Calculations on CoCu3Al4 (No. 123) with PBEsol yield a density of states within about 0.2 eV of the Fermi level of 0.330 states/eV per atom, a spin polarisation near the Fermi level of -9.46 % and a largest spin moment on one atom of 0.316 μB. Calculations on RuNi2Si2 (No. 139) with rSCAN yield a density of states within about 0.2 eV of the Fermi level of 0.416 states/eV per atom. Calculations on Ag2NiAu (No. 123) (at 6 GPa) with HSE06 (remark: doubtful: the average over energy may be far from the value at the Fermi level itself, and can even change the other way) yield a density of states within about 0.2 eV of the Fermi level of 0.319 states/eV per atom. Calculations on ZrMo2Mn (F-43m) with PBEsol yield a density of states within about 0.2 eV of the Fermi level of 0.780 states/eV per atom and a mean Fermi velocity of 4.052 10⁵ m/s. With r²SCAN, we obtain for AgAu2CuIn2 (No. 156) a density of states within about 0.2 eV of the Fermi level of 0.236 states/eV per atom. Calculations on Ti3MoCo2Si3 (Amm2) (+2% biaxial strain in the (001) plane) with LDA yield a density of states within about 0.2 eV of the Fermi level of 0.633 states/eV per atom. Calculations on VNb2MoSi4 (Pmmm) (at 12 GPa) with vdW-DF-cx yield a density of states within about 0.2 eV of the Fermi level of 0.606 states/eV per atom. With LDA, we obtain for Y6LuGaO (No. 216) a density of states within about 0.2 eV of the Fermi level of 0.961 states/eV per atom.